compound & symmetry & functional & magnetic anisotropy constant [MJ/m³] & magnetic anisotropy energy [meV per magnetic atom] \\
\hline
wolframite-type MnMoO4 & P2/c, no. 13 & r2SCAN + spin-orbit coupling & 0.016 & 0.0067 \\
2H-VSe2 & - & r2SCAN + spin-orbit coupling & -0.91 & -0.35 \\